Computed values

According to r²SCAN+rVV10, SiH2I2 adsorbed on Si(100)-(2×1), with one F on each dimer atom (coverage 0.85 per nm², intact) (remark: at best metastable, as a reacted form is lower in r2SCAN+rVV10) has a shortest non-bonded adsorbate Si to surface F distance of 3.01 Å, a largest-magnitude change in I-Si bond length on adsorption (signed) of 0.026 Å and a largest-magnitude change in Si-H bond length on adsorption (signed) of 0.003 Å. According to r²SCAN, an O atom (bonded to 2 In and 1 Ga; 3.33 Å from the defect) at interstitial H (charge -1; as H on metal; nearest metals Zn at 1.6 Å, Zn at 1.7 Å, In at 3.2 Å, In at 3.2 Å and Ga at 3.3 Å) in a-InGaZnO$_4$ (remark: such values missed their lab check; a learned potential made the glass; usually not the lowest form at this charge) has a ¹⁷O quadrupole coupling C_Q (eQV_zz/h) of 4.48 MHz and an EFG asymmetry parameter η of 0.07. According to HSE, missing oxygen atom in amorphous In-Ga-Zn oxide with In, Ga and Zn in the atomic ratio 4:1:1 (simulation cell of 174 atoms, sample ID 4) (remark: a learned potential made the glass; not checked against measurements; corrected for the glass's own relaxation) has a long-range migration enthalpy E$_m$ from the ground-state site, q = +2 of 1.59 eV. At the TASK on r²SCAN geometries level, Hf-doped β-Ga$_2$O$_3$ (C2/m, 8.33% of Ga sites substituted, 3.2×10²¹ cm⁻³) (periodic supercell, dopant charge state q = 0, site next to 6 O, undoped r2SCAN cell parameters, SOC not included) (remark: the same calculation in HSE06 missed its lab check) shows an optical effective mass along a of the undoped host in the rigid-band approximation at the same electron concentration of 0.648 m_e, a rigid-band electron optical mass along [010] of the dopant-free host at the same carrier concentration of 0.576 m_e and a rigid-band electron optical mass normal to the (001) plane of the dopant-free host at the same carrier concentration of 0.571 m_e. At the rev-vdW-DF2 level, the elementary step Ta(NH)F* → Ta(NH)* + F* on the N-terminated (10$\bar{1}$1) surface of ε-phase TaN (remark: this method missed its lab check) shows an E$_a$ from the adsorbed reactant of 1.01 eV. According to CCSD(T)//ωB97X-D3(BJ), gaseous ZrCl(OMe)2 (name: chlorodimethoxozirconium) (remark: not checked against measurements) has a vertical ionisation energy (VIE) of 6.70 eV, an adiabatic ionization energy of 6.49 eV, a vertical electron affinity EA_v of 0.61 eV, an adiabatic electron affinity (AEA) of 0.68 eV and an E(neutral) − E(anion) at the anion's equilibrium geometry of 0.70 eV. According to RPBE + harmonic transition-state theory on rescaled r²SCAN geometries and vibrations, Cl diffusing interstitially in ScAl$_3$ (Pm$\bar{3}$m, No. 221) (HCl/H$_2$ atmosphere at 1 bar per gas, treated as a dilute solid solution with no compound precipitation) (remark: not checked against measurements) has a log10 P (permeability in atoms/m/s, T = 100 °C) of -47.3, a log10 P (permeability in atoms/m/s, T = 400 °C) of -18.4 and a log10 P (permeability in atoms/m/s, T = 800 °C) of -4.9. At the r²SCAN+rVV10 level, the ligand transfer F* + HCl → Cl* + HF, which hands Cl to a top Zr atom (originally bonded to 5 F and 3 O) on fluorinated monoclinic ZrO2(-111), with 18.0 F per nm² (1.33 nm² cell) (remark: the ligand ends on another atom; the starting site has a lower form; the surface is metastable, as it has a lower form) shows a Cl-Zr distance in the product between the atoms that were meant to bond of 4.28 Å. According to HSE, V_O defect in the interface region of a-HfO$_2$ on a-Al$_2$O$_3$ (a-HfO$_2$ side, 5.2 Å from interface 2, site with 4 Hf nearest neighbors) (remark: one site in one model; this method missed its lab check) has an isotropic 177Hf hyperfine splitting constant of the atom bearing the most spin density, in the +1 charge state of 132.1 MHz. At the transition-state theory with Eckart tunneling on PBE0-D3(BJ)//ωB97X-D3(BJ) level, the gas-phase silylation Ti(N(CH3)2)4 + SiH4 → Ti(N(CH3)2)3(SiH3) + HN(CH3)2 (remark: not checked against measurements) shows a log10 k at 100 °C (high-pressure limit, k in cm³ molecule⁻¹ s⁻¹) of -28.9, a log10 k at 200 °C (high-pressure limit, k in cm³ molecule⁻¹ s⁻¹) of -25.5, a log10 k at 300 °C (high-pressure limit, k in cm³ molecule⁻¹ s⁻¹) of -23.3 and a log10 k at 400 °C (high-pressure limit, k in cm³ molecule⁻¹ s⁻¹) of -21.7. At the PW6B95-D3(BJ)//ωB97X-D3(BJ) level, the gas-phase ligand exchange Al(CH3CH(CH3)O)(CH3)2 + SiH3N(CH3)2 → Al(CH3CH(CH3)O)(N(CH3)2)(CH3) + SiH3CH3 (remark: not checked against measurements) shows a ΔH‡ (298 K, singlet path, vs. separated reactants) of 5.5 kJ/mol. According to ωB97M-V//ωB97X-D3(BJ), O-atom loss on electron ionization of gaseous ClO$_2$ (products: ClO⁺ + O + 2 e⁻) (remark: not checked against measurements) has a thermodynamic threshold energy at 0 K of 13.24 eV. At the HSE06 (relaxed in HSE06) level, interstitial oxygen in amorphous indium gallium zinc oxide (In:Ga:Zn = 1:1:4) (at a site where it rests at charge 0 as a peroxide ion, with O bonded to Zn at 1.94 Å, Zn at 1.94 Å, In at 2.54 Å, and O bonded to In at 2.12 Å, Zn at 2.21 Å) (remark: a learned potential made the glass; not checked against measurements, and a related check on crystals missed; one site in one model; a lower form of another sort isn't counted) shows a charge-state transition level (0/-) under the CBM of 0.48 eV, a charge-state transition level (-/2-) under the CBM of 1.51 eV, a charge-state transition level (0/-) referenced to the VBM of 1.88 eV and a charge-state transition level (-/2-) referenced to the VBM of 0.84 eV. At the rev-vdW-DF2 level, the reaction Ru(C2H5)Cp(CO)* → RuCp(CO)* + C2H5* on Ru(10-11) (remark: this method puts whole depositions too far uphill; a bond is so stretched that an adsorbate may be little more than its pieces) shows a ΔE$_r$ (each adsorbed species calculated separately) of -0.42 eV. At the transition-state theory on rev-vdW-DF2//r²SCAN+rVV10 level, the reaction C-H* + RuO4 → C-(RuO4·H)* at a full inhibitor layer of butyltrihydroxysilane (bound by Si(nBu)(OH)3 → SiC4H11O3* + H*; 2.8 per nm²), less one molecule per cell, on methylated amorphous SiO2 (a model of SiOCH), with 2.8 Si-CH3 and 1.4 OH per nm² (1.45 nm² cell, gas at 10 Pa) (remark: not checked against measurements; one patch of a glass that a learned potential made; the slab may have a lower form; with estimated vibrations) shows a log10 of the site-normalised net rate (s⁻¹) at 150 °C, parallel reactions not considered of -7.7, a log10 of the site-normalised net rate (s⁻¹) at 250 °C, parallel reactions not considered of -6.5 and a log10 of the site-normalised net rate (s⁻¹) at 350 °C, parallel reactions not considered of -7.1. According to r²SCAN, substitutional Zn on the Ta site in Aurivillius-phase Ta$_2$Bi$_2$SrO$_9$ (Cmc2$_1$, No. 36) (remark: this charge state isn't settled) has a shortest Zn–O separation, defect charge -3 of 1.98 Å and an off-centre displacement of the Zn atom at charge -3 of 0.11 Å.